GGA-PBEsol gives a (110) slab of Li2SiO3 (Cmc2_1, No. 36) (film thickness 9.3 Å) a surface energy per unit area of 0.98 J/m^2. GGA-PBEsol predicts that the (0001) surface of geikielite (MgTiO3) (R-3) (9.2 Å film) has a surface energy per unit area of 1.10 J/m^2. PBE+D3 predicts that a (10-10) slab of GaAl (R-3m, No. 166) (film thickness 5.0 Å) (remark: doubtful: it includes the strain energy of another functional's geometry) has a surface energy per unit area of 0.77 J/m^2. PET-OMat-S (machine-learned potential) predicts that the (010) surface of Sc2AlN3 (C2/c) (13.9 Å film) has a surface energy per unit area of 2.41 J/m^2. PET-OMAD-S (machine-learned potential) gives the (110) surface of Pb3S2Se (I4/mmm) (9.0 Å film) a surface energy per unit area of 0.29 J/m^2. MEAM (force field) predicts that a (10-10) slab of Pd5Ni (P-3m1, No. 164) (film thickness 7.2 Å) has a surface energy per unit area of 1.62 J/m^2. LDA predicts that a (100) slab of HfVO4 (Cmmm, No. 65) (film thickness 13.1 Å) (remark: doubtful: it includes the strain energy of another functional's geometry) has a surface energy per unit area of 1.03 J/m^2. In experiments on Zr (α (hcp), P63/mmc), the mean surface energy is 1.9 J/m². GGA-PBE gives a (0001) slab of ω-Zr (film thickness 8.4 Å) a surface energy per unit area of 2.01 J/m^2. rev-vdW-DF2 gives the (10-10) surface of TiNb3Ru6Al2 (P-3m1) (3.8 Å film) (remark: doubtful: it includes the strain energy of another functional's geometry) a surface energy per unit area of 2.86 J/m^2. In experiments on Ag (Fm-3m), the mean surface energy is 1.14 J/m² (crystal-vapour). LDA gives the (0001) surface of hcp Ag (P63/mmc) (9.6 Å film) (remark: doubtful: it includes the strain energy of another functional's geometry) a surface energy per unit area of 1.13 J/m^2. GGA-PBE predicts that a (11-20) slab of MnCo (P-6m2, No. 187) (film thickness 7.3 Å) (remark: doubtful: it includes the strain energy of another functional's geometry) has a surface energy per unit area of 3.42 J/m^2. revPBE predicts that the (110) surface of rock-salt PbTe (Fm-3m) (11.6 Å film) (remark: doubtful: it includes the strain energy of another functional's geometry) has a surface energy per unit area of 0.26 J/m^2.